Simulation summary

PET-OMat-S (machine-learned potential) predicts that tetragonal AgIn (P4/mmm) (remark: without LO-TO splitting) has a highest phonon wavenumber at q = 0 (without LO–TO splitting) of 117 cm-1. As measured, unstrained BaBi2Mg2 (Al2CaSi2 type, P-3m1) has a = 4.86, c = 8.22 Å (X-ray diffraction) and a density of 5.95 g/cm³ (X-ray density). DFT (LDA) gives trigonal BaBi₂Mg₂ (P3̄m1) (-1.2% uniaxial deformation along [0001]) a unit cell dimension a of 4.827 Å, a lattice constant c of 8.008 Å, a density of 6.206 g cm⁻³, an average nearest-neighbor distance of 3.029 Å, a shortest Bi nearest-neighbour distance of 2.915 Å and a longest Bi bond length in the first coordination shell of 2.931 Å. DFT (r2SCAN) gives hexagonal ReS₄W (P6̄m2) a density of states within about 0.2 eV of the Fermi energy of 0.558 states/eV per atom. DFT-PBE predicts that Cu3Au-type MnNi₃ (biaxial ε∥ = +1%, (111) plane) (remark: doubtful: it includes the strain energy of another functional's geometry) has an elastic strain energy of -7.216 meV per atom. PET-MAD-S 1.6 (machine-learned potential) predicts that trigonal ordered Cd₀.₃₇₅Mg₀.₆₂₅S (P3m1) has a lowest q = 0 optical phonon frequency ν_opt (minus sign if imaginary) of 24.58 cm-1. GFN1-xTB (tight binding) predicts that SnSi6C7 (R3m) (+2% biaxial strain in the (11-20) plane) (remark: doubtful) has a conduction-band effective mass of 0.83 m0. DFT-PBEsol predicts that orthorhombic AgOSY (Pmm2) (fixed KYOS cell) has an average nearest-neighbor distance of 2.279 Å and a ⟨d⟩ from the Ag site to its 4 NNs of 2.808 Å. r²SCAN+rVV10 predicts that triclinic AsB₄N₂P (P1) (-1% uniaxial deformation along [001]) has a density of states within about 0.2 eV of the Fermi energy of 0.113 states/eV per atom. DFT-PBEsol gives monoclinic CuGaSSe (Cc) (P = 4 GPa) a volume of 18.9 Å^3/atom. DFT-PBE gives rhombohedral Co₃GeNiSi₃ (R3) (biaxial ε∥ = -2%, (0001) plane) a density of states within about 0.2 eV of the Fermi energy of 0.405 states/eV per atom. DFT-PBE predicts that K4ZnSbAs (R3m) has a bulk modulus B0 of 14 GPa. DFT (r2SCAN) gives trigonal AlInN₆Y₄ (P3m1) a calculated band gap of 1.40 eV. When In0.5Al0.5N (alloy, wurtzite, P63mc) is measured, the optical gap is 2.56 eV (film, sputtered on sapphire, degenerate n-type 10^20-10^21 cm-3, Burstein-Moss shifted). HSE06@PBE predicts that trigonal ordered In₀.₅Al₀.₅N (P3m1) (-0.75% uniaxial deformation along [0001]) has a calculated minimum vertical band gap of 2.145 eV. DFT-PBEsol gives rhombohedral Ga₂O₆PbZr (R32) a conduction-band effective mass of 0.73 m0. DFT-PBEsol predicts that hexagonal Ga₂Lu₃Mn₃Si (P6̄) (↑↓↑↓ spin stacking of (0001) planes) has a density of states within about 0.4 eV of the Fermi energy of 0.954 states/eV per atom, a maximum site-projected spin moment of 2.526 μ_B and an energy relative to the FM-initialized state of 54.47 meV per Mn atom. DFT-PBEsol predicts that rhombohedral copper(II) stannate (R32) has a formation energy of -1.12 eV atom⁻¹.